Computed values

1. heavily vanadium-doped ZnO (P63mc, 6.25% of the zinc replaced, 2.6×10²¹ dopant atoms/cm³), periodic neutral impurities, r2SCAN lattice of the undoped host: r2SCAN meta-GGA (remark: not checked against measurements) mean Δa/a<sub>0</sub> (free cell) 0.393 %, relative change in lattice parameter c on relaxing the cell 0.322 %, stress-free strain perpendicular to c 0.428 %, dopant-induced linear strain normalized to dopant density 1.48 Å3, calculated band gap change due to dopant-induced lattice strain alone -0.016 eV
2. AlAs (space group F-43m) doped with O to 1.4×10²¹ cm⁻³ (6.25% substitution of As), ordered array of charge-neutral dopants, undoped r2SCAN cell parameters, dopant point group 3m: r2SCAN meta-GGA (remark: not checked against measurements) mean Δa/a<sub>0</sub> (free cell) -0.962 %, dopant-induced linear strain normalized to dopant density -7.05 Å3, calculated band gap change due to dopant-induced lattice strain alone -0.044 eV
3. GaAlAs2 (P-4m2) with O on 3.12% of the As sites (6.8×10²⁰ cm⁻³), ordered alloy, periodic array of neutral dopants, at the undoped r2SCAN lattice, site symmetry m: r2SCAN meta-GGA (remark: not checked against measurements; another form is close in energy, and other methods may prefer it) mean Δa/a<sub>0</sub> (free cell) -0.202 %, relative change in lattice parameter c on relaxing the cell 0.269 %, stress-free strain perpendicular to c -0.438 %, dopant-induced linear strain normalized to dopant density -2.96 Å3, calculated band gap change due to dopant-induced lattice strain alone 0.006 eV
4. anatase TiO2 (I41/amd) with Zr on 3.12% of the Ti sites (9.1×10²⁰ cm⁻³), periodic array of neutral dopants, at the undoped r2SCAN lattice: r2SCAN meta-GGA (remark: not checked against measurements) mean Δa/a<sub>0</sub> (free cell) 0.267 %, relative change in lattice parameter c on relaxing the cell 0.455 %, stress-free strain perpendicular to c 0.173 %, dopant-induced linear strain normalized to dopant density 2.92 Å3, calculated band gap change due to dopant-induced lattice strain alone 0.001 eV
5. AlN (P63mc) with S on 6.25% of the N sites (3.0×10²¹ cm⁻³), periodic array of neutral dopants, at the undoped r2SCAN lattice: r2SCAN meta-GGA (remark: not checked against measurements) mean Δa/a<sub>0</sub> (free cell) 1.458 %, relative change in lattice parameter c on relaxing the cell 1.939 %, stress-free strain perpendicular to c 1.218 %, dopant-induced linear strain normalized to dopant density 4.86 Å3, calculated band gap change due to dopant-induced lattice strain alone -0.362 eV
6. α-phase Ga<sub>2</sub>O<sub>3</sub> (R-3c) where Nb occupies 1.56% of the Ga sites, dopant density 6.5 × 10²⁰ cm⁻³, periodic neutral impurities, r2SCAN lattice of the undoped host: r2SCAN meta-GGA (remark: not checked against measurements) mean Δa/a<sub>0</sub> (free cell) 0.180 %, relative change in lattice parameter c on relaxing the cell 0.182 %, stress-free strain perpendicular to c 0.179 %, dopant-induced linear strain normalized to dopant density 2.78 Å3, calculated band gap change due to dopant-induced lattice strain alone -0.060 eV
7. MgZnO2 (Pmc21) with Mo on 12.5% of the Zn sites (2.6×10²¹ cm⁻³), ordered alloy, periodic array of neutral dopants, at the undoped r2SCAN lattice, site symmetry m: r2SCAN meta-GGA (remark: not checked against measurements; the host is distorted throughout the cell; another form is close in energy, and other methods may prefer it) mean Δa/a<sub>0</sub> (free cell) 0.624 %, lattice strain along a if the cell were freed 0.395 %, free-cell lattice strain along b 0.026 %, relative change in lattice parameter c on relaxing the cell 1.451 %, dopant-induced linear strain normalized to dopant density 2.36 Å3, calculated band gap change due to dopant-induced lattice strain alone -0.071 eV
8. Zn<sub>2</sub>SnO<sub>4</sub> (P<sub>4122</sub>):Mo_Zn 6.25%, 1.5×10²¹ cm⁻³, periodic array of neutral dopants, site beside 6 O, at the undoped r2SCAN lattice: r2SCAN meta-GGA (remark: not checked against measurements) mean Δa/a<sub>0</sub> (free cell) 0.525 %, relative change in lattice parameter c on relaxing the cell 0.582 %, stress-free strain perpendicular to c 0.496 %, dopant-induced linear strain normalized to dopant density 3.40 Å3, calculated band gap change due to dopant-induced lattice strain alone -0.067 eV
9. Sb-doped MgZnO<sub>2</sub> (Pmc2₁) with 3.12% of the Mg sites replaced by Sb (6.6×10²⁰ cm⁻³), ordered alloy, neutral dopants in a periodic supercell, undoped r2SCAN lattice parameters: r2SCAN meta-GGA (remark: not checked against measurements) mean Δa/a<sub>0</sub> (free cell) 0.315 %, lattice strain along a if the cell were freed 0.182 %, free-cell lattice strain along b 0.129 %, relative change in lattice parameter c on relaxing the cell 0.635 %, dopant-induced linear strain normalized to dopant density 4.76 Å3, calculated band gap change due to dopant-induced lattice strain alone -0.035 eV
10. germanium-doped GaSb (F-43m) with a dopant concentration of 5.5×10²⁰ atoms/cm³ (3.12% of the antimony replaced), periodic neutral dopants, pristine r2SCAN+rVV10 cell: r2SCAN meta-GGA mean Δa/a<sub>0</sub> (free cell) -0.240 %, dopant-induced linear strain normalized to dopant density -4.37 Å3
11. I_S-doped wurtzite CdS (P63mc, 2.78% of S sites, 5.5×10²⁰ cm⁻³), periodic neutral dopants, pristine r2SCAN+rVV10 cell: r2SCAN meta-GGA (remark: not checked against measurements) mean Δa/a<sub>0</sub> (free cell) 0.512 %, relative change in lattice parameter c on relaxing the cell 0.664 %, stress-free strain perpendicular to c 0.437 %, dopant-induced linear strain normalized to dopant density 9.24 Å3, calculated band gap change due to dopant-induced lattice strain alone -0.042 eV
12. cubic SrTiO<sub>3</sub> (Pm-3m) with Ce at 6.25% of the Ti positions and a dopant density of 1.0 × 10²¹ /cm³, periodic neutral impurities, r2SCAN lattice of the undoped host: r2SCAN meta-GGA (remark: not checked against measurements; forms that distort the whole host were lower) mean Δa/a<sub>0</sub> (free cell) 0.814 %, dopant-induced linear strain normalized to dopant density 7.77 Å3, calculated band gap change due to dopant-induced lattice strain alone -0.055 eV
13. tin-doped GaP (F-43m) with a dopant concentration of 7.7×10²⁰ atoms/cm³ (3.12% of the gallium replaced), periodic neutral impurities, r2SCAN lattice of the undoped host: r2SCAN meta-GGA (remark: not checked against measurements; rough, as the carriers share unlike valleys) mean Δa/a<sub>0</sub> (free cell) 0.242 %, dopant-induced linear strain normalized to dopant density 3.14 Å3, calculated band gap change due to dopant-induced lattice strain alone 0.012 eV
14. C-doped GaAlAs<sub>2</sub> (P-4m2, 6.25% of Ga sites substituted, 6.8×10²⁰ cm⁻³), ordered alloy, neutral dopants in a periodic supercell, undoped r2SCAN lattice parameters: r2SCAN meta-GGA (remark: not checked against measurements) mean Δa/a<sub>0</sub> (free cell) -0.444 %, relative change in lattice parameter c on relaxing the cell -0.484 %, stress-free strain perpendicular to c -0.425 %, dopant-induced linear strain normalized to dopant density -6.50 Å3, calculated band gap change due to dopant-induced lattice strain alone 0.044 eV
15. α-Ga2O3 (R-3c) with Ge on 3.12% of the Ga sites (1.3×10²¹ cm⁻³), periodic array of neutral dopants, at the undoped r2SCAN lattice: r2SCAN meta-GGA (remark: not checked against measurements) mean Δa/a<sub>0</sub> (free cell) 0.223 %, relative change in lattice parameter c on relaxing the cell 0.198 %, stress-free strain perpendicular to c 0.235 %, dopant-induced linear strain normalized to dopant density 1.72 Å3, calculated band gap change due to dopant-induced lattice strain alone -0.075 eV